Computed values

optPBE-vdW gives a neutral P interstitial in Y8Ge3PS4 (space group R-3m) (32-atom cell) a density of states within about 0.4 eV of the Fermi level of 0.255 states/eV per atom.
HISS gives Ni2ScGe3(001) (space group I4/mmm, tetragonal) (11.9 Å thick film) a calculated band gap of 0.00 eV.
PBEsol+DMFT gives the neutral point defect Co_Ti in CuCo2Ti (space group P4/mmm, tetragonal) (32-atom host supercell) a largest lasting moment of a d shell in the paramagnet of 1.494 μB and a largest instantaneous moment of a d shell of 1.831 μB.
r2SCAN meta-GGA gives the point defect Au_Sb in rhombohedral Sb (Au doping level: 1.85%) a lattice constant a of 4.313 Å, a lattice constant c of 11.53 Å, a mean distance from the doped site to its 6 nearest neighbours of 2.947 Å and a change in volume per atom of -1.972 %.
PET-OMat-S (machine-learned potential) gives Sn6Cu3AuCo2 (space group P312, trigonal) a bulk modulus of 88 GPa.
vdW-DF2 predicts that Rh3Sc(311) (space group Pm-3m, cubic) (7.0 Å thick film) has a work function of 4.56 eV.
OFR2 predicts that the neutral point defect V_Pt (next to 4 Se and 2 Te) in Pt5S2Se6Te2 (space group Cm, monoclinic) (30-atom host supercell) has a density of states within about 0.4 eV of the Fermi level of 0.327 states/eV per atom.
SG4 gives Ti3MoWRh (space group I4/mmm) a volume of 15.1 Å³ per atom.